First-principles data

DFT (r2SCAN) predicts that MgZr2Ir9 [P4/mmm] has a Drude plasma energy ħΩ_p of 5.03 eV, a square root of the mean-square Fermi velocity of 4.31 ×10⁵ m/s, a resistivity–mean free path product (ρλ) of 9.44 ×10⁻¹⁶ Ω m², a minimum plasma frequency of 4.00 eV, an ωp,max of 5.47 eV and a ρλ along the most favorable axis of 7.85 ×10⁻¹⁶ Ω m². DFT (r2SCAN) gives BaFeRhAs2 [I-4m2] a Drude plasma energy ħΩ_p of 2.18 eV, a square root of the mean-square Fermi velocity of 2.36 ×10⁵ m/s, a resistivity–mean free path product (ρλ) of 26.4 ×10⁻¹⁶ Ω m², a minimum plasma frequency of 1.98 eV, an ωp,max of 2.28 eV and a ρλ along the most favorable axis of 24.4 ×10⁻¹⁶ Ω m². DFT (r2SCAN) gives orthorhombic Pd₃Ag₂Zn [No. 65] a Drude plasma energy ħΩ_p of 5.73 eV, a square root of the mean-square Fermi velocity of 9.89 ×10⁵ m/s, a resistivity–mean free path product (ρλ) of 15.6 ×10⁻¹⁶ Ω m², a minimum plasma frequency of 5.52 eV, an ωp,max of 5.99 eV and a ρλ along the most favorable axis of 14.6 ×10⁻¹⁶ Ω m². DFT (r2SCAN) gives tetragonal BaRh₂GaGe [No. 107] a Drude plasma energy ħΩ_p of 3.75 eV, a square root of the mean-square Fermi velocity of 5.71 ×10⁵ m/s, a resistivity–mean free path product (ρλ) of 20.8 ×10⁻¹⁶ Ω m², a minimum plasma frequency of 3.11 eV, an ωp,max of 4.78 eV and a ρλ along the most favorable axis of 13.1 ×10⁻¹⁶ Ω m². DFT (r2SCAN) predicts that orthorhombic TiTa₆Rh [No. 38] has a Drude plasma energy ħΩ_p of 5.83 eV, a square root of the mean-square Fermi velocity of 5.05 ×10⁵ m/s, a resistivity–mean free path product (ρλ) of 7.77 ×10⁻¹⁶ Ω m², a minimum plasma frequency of 5.67 eV, an ωp,max of 6.11 eV and a ρλ along the most favorable axis of 6.82 ×10⁻¹⁶ Ω m². DFT (r2SCAN) predicts that Ca4MgZn3 [R-3m] has a Drude plasma energy ħΩ_p of 5.27 eV, a square root of the mean-square Fermi velocity of 6.56 ×10⁵ m/s, a resistivity–mean free path product (ρλ) of 12.4 ×10⁻¹⁶ Ω m², a minimum plasma frequency of 5.15 eV, an ωp,max of 5.33 eV and a ρλ along the most favorable axis of 12.2 ×10⁻¹⁶ Ω m². DFT (r2SCAN) predicts that orthorhombic copper germanium sulfide (Cu₂GeS₃) [No. 44] has a Drude plasma energy ħΩ_p of 0.41 eV, a square root of the mean-square Fermi velocity of 2.05 ×10⁵ m/s, a resistivity–mean free path product (ρλ) of 663 ×10⁻¹⁶ Ω m², a minimum plasma frequency of 0.28 eV, an ωp,max of 0.58 eV and a ρλ along the most favorable axis of 355 ×10⁻¹⁶ Ω m². DFT (r2SCAN) predicts that Tm2CoIn8 [P4/mmm] has a Drude plasma energy ħΩ_p of 4.21 eV, a square root of the mean-square Fermi velocity of 6.29 ×10⁵ m/s, a resistivity–mean free path product (ρλ) of 19.0 ×10⁻¹⁶ Ω m², a minimum plasma frequency of 2.97 eV, an ωp,max of 4.71 eV and a ρλ along the most favorable axis of 15.6 ×10⁻¹⁶ Ω m². DFT (r2SCAN) gives YIr2Ge2 [P4/nmm] a Drude plasma energy ħΩ_p of 3.95 eV, a square root of the mean-square Fermi velocity of 4.88 ×10⁵ m/s, a resistivity–mean free path product (ρλ) of 16.5 ×10⁻¹⁶ Ω m², a minimum plasma frequency of 2.16 eV, an ωp,max of 4.58 eV and a ρλ along the most favorable axis of 12.5 ×10⁻¹⁶ Ω m². r2SCAN+rVV10 gives Ba3SnN [P63/mmc] a Drude plasma energy ħΩ_p of 2.17 eV, a square root of the mean-square Fermi velocity of 3.12 ×10⁵ m/s, a resistivity–mean free path product (ρλ) of 33.8 ×10⁻¹⁶ Ω m², a minimum plasma frequency of 1.80 eV, an ωp,max of 2.33 eV and a ρλ along the most favorable axis of 29.3 ×10⁻¹⁶ Ω m². DFT (r2SCAN) predicts that Ca4Pd3Ag2 [C2/m] has a Drude plasma energy ħΩ_p of 4.08 eV, a square root of the mean-square Fermi velocity of 6.10 ×10⁵ m/s, a resistivity–mean free path product (ρλ) of 19.6 ×10⁻¹⁶ Ω m², a minimum plasma frequency of 3.72 eV, an ωp,max of 4.42 eV and a ρλ along the most favorable axis of 17.3 ×10⁻¹⁶ Ω m². DFT (r2SCAN) gives Ag5Au2Zn [Pbam] a Drude plasma energy ħΩ_p of 7.57 eV, a square root of the mean-square Fermi velocity of 11.9 ×10⁵ m/s, a resistivity–mean free path product (ρλ) of 10.7 ×10⁻¹⁶ Ω m², a minimum plasma frequency of 7.20 eV, an ωp,max of 8.12 eV and a ρλ along the most favorable axis of 9.46 ×10⁻¹⁶ Ω m².